Compound & Case & Functional & Remark & X-ray absorption onset E$_{onset}$ at the O K edge (0.25 Mb criterion) [eV] & O K-edge XAS centroid (528–548 eV) [eV] & Location of the 1st of 2 maxima in the O K-edge absorption cross-section [eV] & Photon energy of O K-edge absorption peak 2 of 2 [eV] \\
\hline
low-density a-InGaZnO$_{4}$ (ρ = 5.53 g/cm³) & O atom (neighbours Ga at 1.85 Å (which has 4 O), Ga at 1.87 Å (4 O), Zn at 1.96 Å (4 O)), defect-free quenched configuration #4, spectral broadening 1 eV, measured ZnO peak used as the energy calibration standard & LAK with a full core hole on r²SCAN geometries & such values missed their lab check; a learned potential made the glass & 532.47 & 538.78 & 535.8 & 540.9 \\